{"formula": "shorted capacitor of wurtzite Al0.67Sc0.33N (0001) on Pt(111) and under Ti-ended TiN(111)", "case": "8 cation planes thick, ordered alloy with zigzag chains of the rarer cation, fcc Pt and rock-salt TiN strained to fit the film, abrupt single-domain model, polarized toward the top interface", "xc": "r²SCAN+rVV10", "remark": "not checked against measurements", "mean cation–anion relative polar displacement along the plane normal in the bulk [Å]": 0.50}
{"formula": "α-AlF3(01-12) with one added AlF3 unit", "case": "ligand transfer F* + SiBr4 → Br* + SiFBr3, which hands Br to the added Al atom (originally bonded to 5 F), 1.92 nm² cell", "xc": "r²SCAN+rVV10", "remark": "the product has a lower form", "ZPE correction to the reaction energy (separated reactants → separated products) [eV]": -0.01}
{"formula": "a-InZnO (In:Zn = 1:5)", "case": "In atom (bonded to 5 O; to 6 O without the defect; 2.51 Å from the defect) (the lower in coupling of 2 such) at an O vacancy (charge +2; the missing O was bonded to 3 In and 2 Zn; nearest metals In at 2.5 Å, In at 2.5 Å, Zn at 2.5 Å, In at 2.6 Å and Zn at 2.7 Å)", "xc": "r2SCAN meta-GGA", "remark": "such values missed their lab check, which had only other elements; a learned potential made the glass", "¹¹⁵In C_Q [MHz]": 106, "η (EFG)": 0.19}
{"formula": "amorphous Si3N4 with 4.3 NH2 and 4.3 NH per nm²", "case": "RuO4 adsorbed on a full inhibitor layer of 1,2,4-triazole (bound by triazole + NH2* → C2H2N3* + NH3; 3.4 per nm²), less one molecule per cell,, 1.16 nm² cell, gas at 10 Pa", "xc": "transition-state theory on r²SCAN+rVV10", "remark": "not checked against measurements; one patch of a glass that a learned potential made; the slab has a lower form; with estimated vibrations", "log₁₀ of the equilibrium fractional surface coverage of the undissociated molecule at 250 °C, reactions excluded": -6.2}
{"formula": "wurtzite GaN alloyed with Zn and Hf at 16.7% and 16.7% of the cation sites, respectively", "case": "(0001) film, in-plane biaxial strain -2%, a single quasi-random Ga32Zn8Hf8N48 configuration", "xc": "GGA-PBEsol", "remark": "the same calculation in r2SCAN+rVV10 missed its lab check", "ε∞ (E ⊥ c)": 6.44, "high-frequency dielectric constant parallel to the c axis": 6.73}
{"formula": "wurtzite-type AlN with gadolinium substituted on 16.7% of the cation sites", "case": "zero external stress, single Al40Gd8N48 SQS cell, concerted ferroelectric switching via layered hexagonal geometry", "xc": "HSE06 on r²SCAN+rVV10 geometries", "remark": "4f levels left out", "calculated E_gap (at the transition state) [eV]": 3.26}
{"formula": "gas-phase reaction SnCl3(NEtMe) → SnHCl3 + MeN=CHMe", "xc": "PBE0-D3(BJ)", "absolute wavenumber of the transition state's imaginary normal mode [1/cm]": 943, "breaking C-H bond length in the transition state [Å]": 1.719, "breaking Sn-N bond length in the transition state [Å]": 2.126, "TS Sn-H bond distance (bond being made) [Å]": 1.923}
{"formula": "the reaction TaCl* + H* → Ta* + HCl* on Si-terminated TaSi2(10-12)", "xc": "harmonic transition-state theory on RPBE//rev-vdW-DF2", "log10 of the forward rate constant in s⁻¹ at 200 °C, per site at unit coverages": -18.3, "log10 of the forward rate constant in s⁻¹ at 300 °C, per site at unit coverages": -12.8, "log10 of the forward rate constant in s⁻¹ at 400 °C, per site at unit coverages": -9.0, "lg(k_rev/s⁻¹) at 300 °C, site-normalised, unit coverages": 8.9}
{"formula": "clean (0001) surface of ruthenium", "case": "reaction Ru(C6H6)(chd) → Ru(chd)* + C6H6* (Ru(C6H6)(chd) = (benzene)(1,3-cyclohexadiene)ruthenium), simulation cell cross-section 1.01 nm²", "xc": "optB88-vdW//r²SCAN+rVV10", "remark": "r2SCAN+rVV10 missed its lab check on barriers; a higher saddle may lie on the way; crowded by its periodic images; the saddle covers only part of the step", "ΔE‡ relative to the separated reactants [eV]": -2.39}
{"formula": "antipolar o-Hf0.5Zr0.5O2 (100) film (Pbca, freestanding, 6 cation layers thick)", "case": "indices in the a, b, c = 10.0, 5.2, 5.1 Å setting, Hf/Zr alternating plane by plane, after adsorption of 1 H2O per side per 27 Å² cell", "xc": "r²SCAN on r²SCAN+rVV10 geometries", "remark": "not checked against measurements", "energy with respect to the bulk monoclinic (P21/c) phase and isolated H2O at 0 K [meV per cation]": 273.8, "bulk energy difference ΔE, parent phase minus monoclinic (P21/c) phase [meV per cation]": 40.9}
{"formula": "SiF overlayer on Ir(111)", "case": "cell cross-section 1.03 nm^2", "xc": "r²SCAN+rVV10//rev-vdW-DF2", "coverage-dependent average formation energy per adsorbate, θ = 1.0 nm⁻², relative to HF, SiH4 and H2 in the gas phase [eV]": -3.64, "coverage-dependent average formation energy per adsorbate, θ = 3.9 nm⁻², relative to HF, SiH4 and H2 in the gas phase [eV]": -3.56, "coverage-dependent average formation energy per adsorbate, θ = 5.8 nm⁻², relative to HF, SiH4 and H2 in the gas phase [eV]": -3.48, "coverage-dependent average formation energy per adsorbate, θ = 7.8 nm⁻², relative to HF, SiH4 and H2 in the gas phase [eV]": -3.32, "coverage-dependent average formation energy per adsorbate, θ = 9.7 nm⁻², relative to HF, SiH4 and H2 in the gas phase [eV]": -3.12, "coverage-dependent average formation energy per adsorbate, θ = 10.7 nm⁻², relative to HF, SiH4 and H2 in the gas phase [eV]": -2.95}
{"formula": "interstitial H in amorphous Ga-Zn oxide (Ga:Zn = 1:2)", "case": "156-atom sample no. 6, Fermi level at the conduction band minimum, against ½H2", "xc": "DD-PBE0", "remark": "a learned potential made the glass; not checked against measurements", "E_form (q = +1, most stable site) [eV]": -0.07, "formation energy of the charge -1 defect at its most stable site, with only hydrides counted in the -1 state [eV]": -0.68}
{"formula": "gas-phase reaction Ge(NMe2)4 → GeH(NMe2)3 + MeN=CH2", "xc": "PBE0-D3(BJ)", "remark": "not checked against measurements", "ΔH_rxn at 298 K [kJ/mol]": 120.7, "ΔS_rxn at 298 K and 1 bar [J/(mol K)]": 193}
{"formula": "wurtzite zinc oxide", "case": "Be_Zn center", "xc": "DD-RSH-CAM", "remark": "a further charge may be stable", "maximum stable charge state [e]": 2, "q_min (lowest stable charge state) [e]": 0.00}
{"formula": "OSG network (SiCOH) of composition Si22C22O33H66 with as many CH3 groups as silicon atoms", "case": "reaction Si-CH3 + HCl → Si-Cl + CH4 of one molecule with one Si-CH3 bond, prior to the molecule's approach to one 1.84 Å bond taken as typical, where the attacked silicon bonds to 3 O and 1 C and the departing carbon to 3 H and 1 Si, making angles of 109°, 112° and 112° with the bond", "xc": "r²SCAN+rVV10", "remark": "the glass is a bond-switching model", "partial charge of the attacked silicon from Bader analysis [e]": 3.15, "Bader charge q(C) of the leaving atom [e]": -0.77}
{"formula": "neutral B atom interacting with a neutral Nb atom in vacuum", "case": "lowest electronic state found, relative to the separated-atom limit", "xc": "scalar-relativistic PBE0", "remark": "not checked against measurements", "potential energy of interaction with the atoms 0.125 Å apart [eV]": 9542.2, "potential energy of interaction with the atoms 0.15 Å apart [eV]": 6890.0, "potential energy of interaction with the atoms 0.2 Å apart [eV]": 4021.4, "potential energy of interaction with the atoms 0.25 Å apart [eV]": 2611.4, "potential energy of interaction with the atoms 0.3 Å apart [eV]": 1766.6, "potential energy of interaction with the atoms 0.35 Å apart [eV]": 1215.4}